Calculated properties

Crystal  Symmetry  Functional  Result
SrMg22Ga6  Fm-3m  r²SCAN  unscreened plasma frequency 3.54 eV; rms band velocity at the Fermi level 5.54 ×10⁵ m/s; ρ_0λ product 24.8 ×10⁻¹⁶ Ω m²
Ca2Sc2Bi2S  I4/mmm, tetragonal  r2SCAN+rVV10  unscreened plasma frequency 2.38 eV; rms band velocity at the Fermi level 2.86 ×10⁵ m/s; ρ_0λ product 27.2 ×10⁻¹⁶ Ω m²; smallest principal plasma frequency 1.21 eV; Drude plasma energy (maximum over directions) 2.79 eV; ρλ along the most favorable axis 20.3 ×10⁻¹⁶ Ω m²
Ag2AuGa  P4/mmm, tetragonal  r²SCAN  unscreened plasma frequency 8.18 eV; rms band velocity at the Fermi level 12.0 ×10⁵ m/s; ρ_0λ product 9.06 ×10⁻¹⁶ Ω m²; smallest principal plasma frequency 7.73 eV; Drude plasma energy (maximum over directions) 8.40 eV; ρλ along the most favorable axis 8.66 ×10⁻¹⁶ Ω m²
K6SnF12  R-3, rhombohedral  r²SCAN  unscreened plasma frequency 0.25 eV; rms band velocity at the Fermi level 0.23 ×10⁵ m/s; ρ_0λ product 198 ×10⁻¹⁶ Ω m²; smallest principal plasma frequency 0.22 eV; Drude plasma energy (maximum over directions) 0.26 eV; ρλ along the most favorable axis 186 ×10⁻¹⁶ Ω m²
TlCrGeTe3  P2_1/m, monoclinic  r2SCAN+rVV10  unscreened plasma frequency 0.50 eV; rms band velocity at the Fermi level 2.37 ×10⁵ m/s; ρ_0λ product 503 ×10⁻¹⁶ Ω m²; smallest principal plasma frequency 0.41 eV; Drude plasma energy (maximum over directions) 0.59 eV; ρλ along the most favorable axis 396 ×10⁻¹⁶ Ω m²
ThPtGa  P-62m, hexagonal  r²SCAN  unscreened plasma frequency 2.83 eV; rms band velocity at the Fermi level 4.27 ×10⁵ m/s; ρ_0λ product 31.0 ×10⁻¹⁶ Ω m²; smallest principal plasma frequency 2.35 eV; Drude plasma energy (maximum over directions) 3.60 eV; ρλ along the most favorable axis 21.2 ×10⁻¹⁶ Ω m²
Nd3Zn11  Immm, orthorhombic  r²SCAN  unscreened plasma frequency 3.46 eV; rms band velocity at the Fermi level 4.29 ×10⁵ m/s; ρ_0λ product 20.5 ×10⁻¹⁶ Ω m²; smallest principal plasma frequency 2.77 eV; Drude plasma energy (maximum over directions) 4.27 eV; ρλ along the most favorable axis 14.1 ×10⁻¹⁶ Ω m²
Ni4GaB  Immm  r²SCAN  unscreened plasma frequency 3.76 eV; rms band velocity at the Fermi level 3.12 ×10⁵ m/s; ρ_0λ product 11.6 ×10⁻¹⁶ Ω m²; smallest principal plasma frequency 2.98 eV; Drude plasma energy (maximum over directions) 4.72 eV; ρλ along the most favorable axis 7.63 ×10⁻¹⁶ Ω m²
Au8In3  C2/m, monoclinic  r²SCAN  unscreened plasma frequency 7.14 eV; rms band velocity at the Fermi level 11.5 ×10⁵ m/s; ρ_0λ product 11.4 ×10⁻¹⁶ Ω m²; smallest principal plasma frequency 6.79 eV; Drude plasma energy (maximum over directions) 7.32 eV; ρλ along the most favorable axis 11.0 ×10⁻¹⁶ Ω m²
Ti2FeCo  P4/mmm  r²SCAN  unscreened plasma frequency 4.79 eV; rms band velocity at the Fermi level 5.13 ×10⁵ m/s; ρ_0λ product 11.3 ×10⁻¹⁶ Ω m²; smallest principal plasma frequency 4.75 eV; Drude plasma energy (maximum over directions) 4.86 eV; ρλ along the most favorable axis 11.0 ×10⁻¹⁶ Ω m²
Ba2AuZn3Sn4  P-4m2, tetragonal  r²SCAN  unscreened plasma frequency 3.91 eV; rms band velocity at the Fermi level 7.28 ×10⁵ m/s; ρ_0λ product 24.7 ×10⁻¹⁶ Ω m²; smallest principal plasma frequency 3.14 eV; Drude plasma energy (maximum over directions) 4.24 eV; ρλ along the most favorable axis 21.1 ×10⁻¹⁶ Ω m²
Sc3Ni8Sn  P3m1, trigonal  r²SCAN  unscreened plasma frequency 1.79 eV; rms band velocity at the Fermi level 1.63 ×10⁵ m/s; ρ_0λ product 27.8 ×10⁻¹⁶ Ω m²; smallest principal plasma frequency 1.69 eV; Drude plasma energy (maximum over directions) 1.83 eV; ρλ along the most favorable axis 26.1 ×10⁻¹⁶ Ω m²